Calculations on the Cu-H pair (Cu on Ru's site and interstitial H) in Ru [P63/mmc] (96-site supercell) with r²SCAN yield a Cu-H distance (in the most stable configuration found) of 1.89 Å.

Calculations on the gas-phase ligand exchange Cu(dmap)2 + AlH(CH3)2 → CuH(dmap) + Al(dmap)(CH3)2 (dmap: 1-dimethylamino-2-propoxide) with ωB97X-D3(BJ) yield a Cu-H distance (new bond in the first product) of 1.52 Å, a Cu-H Mayer bond order (new bond in the first product) of 0.94, a Hirshfeld charge on the Cu in the first product of 0.47 e, a Al-O distance (new bond in the second product) of 1.76 Å, a Al-O Mayer bond order (new bond in the second product) of 1.43 and a Hirshfeld charge on the Al in the second product of 0.46 e.